Computed values

rhombohedral KRhF$_{6}$ (potassium rhodium fluoride) [No. 148], P = 5 GPa by WC => density of states within about 0.2 eV of the Fermi level 0.730 states/eV per atom, spin polarisation near the Fermi level -99.90 %, largest spin moment on one atom 1.172 μB
hexagonal LaC$_{8}$ (lanthanum carbide) [No. 191] by MACE-MPA-0 (machine-learned potential) => bulk modulus 212 GPa